Calculated properties

Compound; Space group; System; Method; Remark; Result
ZnCo₃Sc₄; P4/mmm; In(Zn) center, substitution level 1/4; r2SCAN; doubtful: two programs disagree under PBEsol; net μ_spin per cell 3.83 Bohr magnetons
GeSi₅; Cc; neutral V(Si) center (site 1 of 5), supercell of 72 atoms; LDA; doubtful: the moment doesn't fit the electron count, so bands are partly filled on this k-mesh; "net μ_spin per cell 0.504 Bohr magnetons; maximum local spin moment 0.203 Bohr magnetons"
GaPSe₄; P-42c; As(Se) center, substitution level 1/32; r2SCAN; -; "net μ_spin per cell 1 Bohr magnetons; maximum local spin moment 0.162 Bohr magnetons"
rock-salt tin(II) telluride; Fm-3m; substitutional rhenium on the tin site, sublattice concentration 1/16; LAK; doubtful; net μ_spin per cell 1.005 Bohr magnetons